crystal & case & method & remark & result \\
\hline
gaseous RhClBr2 & name: dibromochlororhodium & ωB97M-V//ωB97X-D3(BJ) & a ground state's spin is unsure & Rh 4d character of the vertically ionized orbital 48 %; Br 4p character of the vertically ionized orbital 42 %; Cl 3p character of the vertically ionized orbital 9 %; r.m.s. radius of the orbital that loses an electron on vertical ionisation 1.9 Å \\
gaseous RhH(CO)2 & name: dicarbonylhydridorhodium & ωB97M-V//ωB97X-D3(BJ) & - & Rh 4d character of the vertically ionized orbital 79 %; Rh 5s character of the vertically ionized orbital 14 %; r.m.s. radius of the orbital that loses an electron on vertical ionisation 1.2 Å \\
gaseous RhMeF & name: fluoro(methyl)rhodium & ωB97M-V//ωB97X-D3(BJ) & - & Rh 4d character of the vertically ionized orbital 87 %; F 2p character of the vertically ionized orbital 12 %; r.m.s. radius of the orbital that loses an electron on vertical ionisation 1.1 Å \\
gaseous RhHCl & name: chlorohydridorhodium & ωB97M-V//ωB97X-D3(BJ) & - & Rh 4d character of the vertically ionized orbital 60 %; Cl 3p character of the vertically ionized orbital 39 %; r.m.s. radius of the orbital that loses an electron on vertical ionisation 1.5 Å \\
gaseous Rh(CO)2 & name: dicarbonylrhodium & ωB97M-V//ωB97X-D3(BJ) & spin-contaminated & Rh 4d character of the vertically ionized orbital 57 %; C 2s character of the vertically ionized orbital 16 %; C 2p character of the vertically ionized orbital 14 %; O 2p character of the vertically ionized orbital 6 %; hole-orbital weight outside the occupied free-atom shells (vertical ionization) 6 %; r.m.s. radius of the orbital that loses an electron on vertical ionisation 1.6 Å \\
gaseous Rh(allyl) & name: (allyl)rhodium & ωB97M-V//ωB97X-D3(BJ) & - & Rh 4d character of the vertically ionized orbital 87 %; C 2p character of the vertically ionized orbital 7 %; Rh 5s character of the vertically ionized orbital 5 %; r.m.s. radius of the orbital that loses an electron on vertical ionisation 1.2 Å \\
gaseous RhH(PF3)4 & name: hydridotetrakis(trifluorophosphine)rhodium & ωB97M-V//ωB97X-D3(BJ) & - & Rh 4d character of the vertically ionized orbital 46 %; P 3p character of the vertically ionized orbital 21 %; P 3s character of the vertically ionized orbital 15 %; F 2p character of the vertically ionized orbital 12 %; hole-orbital weight outside the occupied free-atom shells (vertical ionization) 6 %; r.m.s. radius of the orbital that loses an electron on vertical ionisation 1.8 Å \\
gaseous RhO(OH)2 & name: dihydroxooxorhodium & ωB97M-V//ωB97X-D3(BJ) & - & Rh 4d character of the vertically ionized orbital 67 %; O 2p character of the vertically ionized orbital 20 %; Rh 5s character of the vertically ionized orbital 11 %; r.m.s. radius of the orbital that loses an electron on vertical ionisation 1.3 Å \\